r2SCAN+rVV10 gives ML PtTe2 supported on PdTe2 an unrelaxed W_sep of 0.435 J/m², an interfacial spacing of 2.86 Å, a contact work function of 4.83 eV and a vacuum level shift on adding the 2D layer of -0.318 eV.
r2SCAN predicts that an IrW gate on amorphous HfO2 (remark: a learned potential made the glass) has a workfunction of the detached gate metal of 4.55 eV and a rigid work of separation of 3.05 J/m².
r2SCAN+rVV10 with HSE06 band edges predicts that the RbF(100) [Fm-3m]/HfO2(111) [P21/c] heterojunction has a band offset VBM(RbF) − VBM(HfO2) of -2.13 eV and a band offset CBM(RbF) − CBM(HfO2) of -0.0518 eV.
r2SCAN+rVV10 with HSE06 band edges predicts that the NaCl(100) [Fm-3m]/SrO(100) [Fm-3m] heterojunction has a band offset VBM(NaCl) − VBM(SrO) of -2.64 eV and a band offset CBM(NaCl) − CBM(SrO) of -0.734 eV.
r2SCAN gives LaYScAlO6 in P42/n a calculated energy band gap of 4.84 eV.
r2SCAN+rVV10 gives Pbcn W2C(101) on F-43m AlSb(110) a shortest nearest-neighbor distance across the interface of 2.03 Å and an interface dipole potential of 0.0347 eV.
r2SCAN+rVV10 predicts that Fm-3m KF(100) on Fd-3m Ca2Ta2O7(100) has a shortest nearest-neighbor distance across the interface of 2.04 Å and an interface dipole potential of -1.88 eV.
r2SCAN+rVV10 with HSE06 band edges predicts that the NaCl(100) [Fm-3m]/HfSe3(001) [P21/m] heterojunction has a band offset VBM(NaCl) − VBM(HfSe3) of -1.88 eV and a band offset CBM(NaCl) − CBM(HfSe3) of 3.98 eV.
HSE06 with spin–orbit coupling gives InAlAs (In content 81.25%)/Al0.625Ga0.375As0.1875Sb0.8125 on In0.875Al0.125As(001) a band offset CBM(Al0.625Ga0.375As0.1875Sb0.8125) − CBM(In0.8125Al0.1875As) of 1.11 eV, a band offset VBM(In0.8125Al0.1875As) − VBM(Al0.625Ga0.375As0.1875Sb0.8125) of -0.401 eV, a calculated energy gap of In0.8125Al0.1875As of 0.676 eV and a calculated energy gap of Al0.625Ga0.375As0.1875Sb0.8125 of 1.39 eV.
r2SCAN+rVV10 with HSE06 band edges predicts that a ZrH2(101) [I4/mmm] contact on LiF(100) [Fm-3m] (remark: this method failed a lab check: a barrier's change between two metals on one substrate) has a Schottky barrier Φ_n of 5.06 eV and a Schottky barrier Φ_p of 6.79 eV.
r2SCAN predicts that Zr3MgN in Pm-3m, No. 221 (species: Al, start: crystal) has a first-step aluminum uptake by weight of starting material of 8.6 %.
r2SCAN+rVV10 predicts that Fm-3m CoSi2(111) on Fddd Sc2Te3(001) (remark: this method failed a lab check: work of separation) has a work of separation W_sep of 0.867 J/m².